{"compound": "W₃Ge", "space_group": "P4/nmm, #129", "method": "r2SCAN", "D_calc [g/cm³]": 16.68, "energy above the lowest-energy combination of other phases [meV per atom]": 55, "cohesive energy [eV/atom]": 6.89, "D(E_F) [per eV per atom]": 0.20}
{"compound": "Ga(SeH)Se", "space_group": "Cc", "method": "r2SCAN", "D_calc [g/cm³]": 4.29, "energy above the lowest-energy combination of other phases [meV per atom]": 14, "cohesive energy [eV/atom]": 2.99}
{"compound": "WMo₂C₂O₂", "space_group": "R3̄m, #166", "method": "r2SCAN", "D_calc [g/cm³]": 9.29, "energy above the lowest-energy combination of other phases [meV per atom]": 43, "cohesive energy [eV/atom]": 6.69, "D(E_F) [per eV per atom]": 0.14}
{"compound": "Cr₃B₂", "space_group": "Cmmm, #65", "measured": "Cr3B2 (phase not stated): density 6.13 g/cm³ (pycnometry)", "method": "r2SCAN", "D_calc [g/cm³]": 6.46, "energy above the lowest-energy combination of other phases [meV per atom]": 75, "cohesive energy [eV/atom]": 4.83, "D(E_F) [per eV per atom]": 0.48}
{"compound": "HgCd2ZnO4", "space_group": "I-4", "method": "r2SCAN", "D_calc [g/cm³]": 7.51, "energy above the lowest-energy combination of other phases [meV per atom]": 111, "cohesive energy [eV/atom]": 2.97}
{"compound": "SmZnAsO", "space_group": "P4/nmm, #129", "method": "HSE06", "D_calc [g/cm³]": 7.06, "energy above the lowest-energy combination of other phases [meV per atom]": -60}
{"compound": "Cs₂Cu₂MgI₆", "space_group": "P2₁/m, #11", "method": "r²SCAN+rVV10", "D_calc [g/cm³]": 4.83, "energy above the lowest-energy combination of other phases [meV per atom]": 14, "cohesive energy [eV/atom]": 2.91}
{"compound": "NaSc₄As₂Te₃", "space_group": "P6₃/mmc, #194", "method": "r2SCAN", "D_calc [g/cm³]": 4.98, "energy above the lowest-energy combination of other phases [meV per atom]": 32, "cohesive energy [eV/atom]": 4.45, "D(E_F) [per eV per atom]": 0.34}
{"compound": "Zr₁₅Ag₂Hg₂Sb", "space_group": "R3̄m, #166", "method": "r²SCAN+rVV10", "D_calc [g/cm³]": 8.21, "energy above the lowest-energy combination of other phases [meV per atom]": 61, "cohesive energy [eV/atom]": 5.20, "D(E_F) [per eV per atom]": 0.78}
{"compound": "Cu2BeSiO4", "space_group": "I-42m", "method": "r²SCAN+rVV10", "D_calc [g/cm³]": 4.99, "cohesive energy [eV/atom]": 5.47}
{"compound": "magnesium orthovanadate", "space_group": "P4₃32, #212", "measured": "Mg3V2O8 (orthorhombic, Cmce): density 3.473 g/cm³ (calculated crystallographic density)", "method": "r²SCAN+U", "D_calc [g/cm³]": 3.51, "energy above the lowest-energy combination of other phases [meV per atom]": 12}
{"compound": "Ti₅C₄O₂", "space_group": "R3̄m, #166", "method": "r2SCAN", "D_calc [g/cm³]": 4.49, "energy above the lowest-energy combination of other phases [meV per atom]": 98, "cohesive energy [eV/atom]": 6.97, "D(E_F) [per eV per atom]": 0.10}
{"compound": "RbIn₃As₂Te₂", "space_group": "I4̄m2, #119", "method": "r²SCAN+rVV10", "D_calc [g/cm³]": 5.31, "cohesive energy [eV/atom]": 3.09}
{"compound": "Y₃Pd₅", "space_group": "Cmcm, #63", "method": "r2SCAN", "D_calc [g/cm³]": 8.44, "energy above the lowest-energy combination of other phases [meV per atom]": -12, "cohesive energy [eV/atom]": 5.04, "D(E_F) [per eV per atom]": 0.35}
{"compound": "CoMnO₄", "space_group": "Pmm2, #25", "method": "r²SCAN+U+rVV10", "D_calc [g/cm³]": 5.04, "energy above the lowest-energy combination of other phases [meV per atom]": 258}
{"compound": "NaGaTe₂", "space_group": "I4̄2d, #122", "method": "r²SCAN+rVV10", "D_calc [g/cm³]": 4.39, "energy above the lowest-energy combination of other phases [meV per atom]": 19, "cohesive energy [eV/atom]": 2.98}
{"compound": "MnRh₃Ga₄", "space_group": "I4/mmm, #139", "method": "r2SCAN", "D_calc [g/cm³]": 9.74, "energy above the lowest-energy combination of other phases [meV per atom]": 92, "cohesive energy [eV/atom]": 4.39, "D(E_F) [per eV per atom]": 0.45}
{"compound": "molybdenum diphosphide", "space_group": "Pm, #6", "method": "PBEsol", "D_calc [g/cm³]": 5.47, "energy above the lowest-energy combination of other phases [meV per atom]": 199, "D(E_F) [per eV per atom]": 0.24}
{"compound": "Sc₂Ti₂N₃", "space_group": "R3̄m, #166", "method": "LDA", "D_calc [g/cm³]": 4.80, "energy above the lowest-energy combination of other phases [meV per atom]": 50, "D(E_F) [per eV per atom]": 0.58}
{"compound": "Zr15C13O4", "space_group": "P-3m1", "method": "r2SCAN", "D_calc [g/cm³]": 6.28, "energy above the lowest-energy combination of other phases [meV per atom]": 70, "cohesive energy [eV/atom]": 7.56, "D(E_F) [per eV per atom]": 0.09}
{"compound": "ordered Cs₁.₅K₀.₅LiPO₄", "space_group": "P1, #1", "method": "r2SCAN", "D_calc [g/cm³]": 4.17, "energy above the lowest-energy combination of other phases [meV per atom]": 32, "cohesive energy [eV/atom]": 4.64}
{"compound": "SrNi2In2", "space_group": "C2/m", "method": "r2SCAN", "D_calc [g/cm³]": 6.76, "cohesive energy [eV/atom]": 3.46, "D(E_F) [per eV per atom]": 0.634}
{"compound": "MnWN₂", "space_group": "P6₃/mmc, #194", "method": "r2SCAN", "D_calc [g/cm³]": 10.98, "cohesive energy [eV/atom]": 5.82}
{"compound": "Ti₃Cd₂B₄", "space_group": "P3̄m1, #164", "method": "r²SCAN+rVV10", "D_calc [g/cm³]": 6.28, "energy above the lowest-energy combination of other phases [meV per atom]": 18, "cohesive energy [eV/atom]": 5.50, "D(E_F) [per eV per atom]": 0.22}
{"compound": "CaMg4Bi2Te2", "space_group": "P-3m1", "method": "r²SCAN+rVV10", "D_calc [g/cm³]": 4.79, "energy above the lowest-energy combination of other phases [meV per atom]": 36, "cohesive energy [eV/atom]": 2.98}
{"compound": "Pt2Ag3", "space_group": "R-3m", "method": "r2SCAN", "D_calc [g/cm³]": 14.65, "energy above the lowest-energy combination of other phases [meV per atom]": 1, "cohesive energy [eV/atom]": 4.06, "D(E_F) [per eV per atom]": 0.37}
{"compound": "La₂Ta₂O₇Br₂", "space_group": "C2/m, #12", "method": "r2SCAN", "D_calc [g/cm³]": 6.96, "cohesive energy [eV/atom]": 6.72}
{"compound": "NaScSn", "space_group": "P4/nmm, #129", "method": "r2SCAN", "D_calc [g/cm³]": 3.37, "energy above the lowest-energy combination of other phases [meV per atom]": 130, "cohesive energy [eV/atom]": 3.17}
{"compound": "LaPS", "space_group": "Pnma", "method": "r²SCAN+rVV10", "D_calc [g/cm³]": 4.85, "energy above the lowest-energy combination of other phases [meV per atom]": -70, "cohesive energy [eV/atom]": 5.54}
{"compound": "Ba₆SnO₂", "space_group": "C2/m, #12", "method": "r²SCAN+rVV10", "D_calc [g/cm³]": 4.39, "energy above the lowest-energy combination of other phases [meV per atom]": 110, "cohesive energy [eV/atom]": 3.95, "D(E_F) [per eV per atom]": 0.38}
{"compound": "ditantalum pentoxide", "space_group": "P4₂/mmc, #131", "measured": "Ta2O5 (phase not stated): density 8.02 g/cm³, cohesive energy 7.16 eV per atom (atomization enthalpy at 298 K, from measured heats, thermochemical cycle)", "method": "r2SCAN", "D_calc [g/cm³]": 7.60, "energy above the lowest-energy combination of other phases [meV per atom]": 9, "cohesive energy [eV/atom]": 7.38}
{"compound": "SbS", "space_group": "C2/c", "method": "r²SCAN+rVV10", "D_calc [g/cm³]": 4.38, "energy above the lowest-energy combination of other phases [meV per atom]": 27, "cohesive energy [eV/atom]": 3.17}